DFT results

Calculations on BiSc₂LaO₆ in R3 with PBEsol yield an electron effective mass m* of 0.68 mₑ.
Calculations on Bi2RuAlO6 in R-3 with PBE+U yield a D(E) averaged from about 0.2 eV below to about 0.2 eV above EF of 0.454 states/eV per atom, an electron spin polarization in an energy window around EF of -78.99 % and a highest spin magnetic moment among all atomic sites of 0.625 Bohr magnetons.
Calculations on TiHfY₂O₇ in Cm with SevenNet-l3i5+D3(BJ) (machine-learned potential) (remark: without LO-TO splitting) yield a maximum zone-center phonon frequency (no LO-TO splitting) of 857 cm-1.
Calculations on Al5As4Sb in R3m (+0.8% uniaxial strain along [0001]) with PBEsol yield a directionally averaged hole effective mass (harmonic mean) of 0.262 mₑ, an E(ε) − E(0) of 0.540 meV/atom and a uniaxial normal stress (compression negative) of 0.933 GPa.
With PBEsol, we obtain for SnLi₄H₄ in I4/m a ΔHf of -0.2 eV atom⁻¹.
With r2SCAN, we obtain for ordered Cd₀.₅Hg₀.₅Se in P-4m2 (+1% biaxial strain in the (001) plane, other dimensions held) an E(ε) − E(0) of 1.812 meV/atom and an avg. in-plane stress (+ = tension) of 1.026 GPa.
With r2SCAN, we obtain for Nb₄CN₂ in I4/mmm (-1.5% biaxial strain in the (001) plane) an average volume per atom of 12 Å3/atom.
Calculations on a free-standing 2D crystal of Mo₂W₂S₅Se₃ (+3.6% uniaxial strain in its plane, at right angles to a shortest lattice vector) with MS2 yield a calculated Eg of 1.4 eV.
Calculations on CdZn2Te3 in Cm (Cm order with 50% unlike pairs) with PBE yield an average volume per atom of 32 Å3/atom.
With MACE-MPA-0 (machine-learned potential), we obtain for rutile MnF₂ in P4₂/mnm (+2.4% biaxial strain in the (001) plane) (remark: not the ground state) an E(ε) − E(0) of 5.148 meV/atom and an avg. in-plane stress (+ = tension) of 2.451 GPa.
Calculations on Zn2HgSeTe2 in P3m1 with SevenNet-0 (machine-learned potential) yield an average volume per atom of 30 Å3/atom.
Calculations on Ga₂CdO₄ spinel (-2% uniaxial strain along [110]) with PBE yield a D_calc of 6.335 g cm⁻³, an average nearest-neighbor distance of 2.046 angstrom, a shortest Ga–X distance (X in the first shell) of 2.022 angstrom, a longest Ga bond length in the first coordination shell of 2.055 angstrom and a mean lateral strain ε_lat of 0.667 %. Measurements on unstrained Ga2CdO4 (spinel, Fd-3m) find a density of 6.62 g/cm³ (X-ray density).
Calculations on Ni₃Mn₈Hf₉ in I4/m with PBE yield an average volume per atom of 15 Å3/atom.
Calculations on Al₄Co₂RhRu in Pmm2 (+1.6% uniaxial strain along [010]) with PET-OMat-S (machine-learned potential) yield an E(ε) − E(0) of 2.649 meV/atom and a uniaxial normal stress (compression negative) of 4.230 GPa.
Calculations on rock salt TiC with revTPSS yield a calculated Eg of 0.0 eV.
Calculations on Ga₃P₂As in P3m1 (+0.75% uniaxial strain along [0001]) with GFN1-xTB (tight binding) yield an E(ε) − E(0) of 0.436 meV/atom and a uniaxial normal stress (compression negative) of 0.847 GPa.
With r2SCAN, we obtain for B3Ta3N8 in P-6 an electron effective mass m* of 1.04 mₑ.
Calculations on Ga₃Co₁₄Sm₂B₂ in C2/m with PBE yield a ΔHf of -0.2 eV atom⁻¹.
Calculations on Pt₃FeCo₄ in I4/mmm with PET-OMat-S (machine-learned potential) yield a softest optical mode frequency at q = 0 (negative if unstable) of 39.47 cm-1.
Calculations on InGaAlP3 in Imm2 with PET-OMAD-S (machine-learned potential) yield a softest optical mode frequency at q = 0 (negative if unstable) of 67.99 cm-1.
With GW (G0W0 from PBE), we obtain for CaHF in F-43m a calculated Eg of 8.0 eV.
With PBE, we obtain for a free-standing 2D crystal of Cr₃InO₄Cl₄ a total magnetic moment per atom of 0.8 μB/atom.
Calculations on TiSeS in P-3m1 (-0.8% uniaxial strain along [11-20]) with GFN1-xTB (tight binding) (remark: doubtful: it relaxed to a cell whose proportions differ from the given one's by over 8%) yield an average volume per atom of 18 Å3/atom.
With MACE-MPA-0 (machine-learned potential), we obtain for Li3Pb in Fm-3m (remark: without LO-TO splitting) a maximum zone-center phonon frequency (no LO-TO splitting) of 304 cm-1.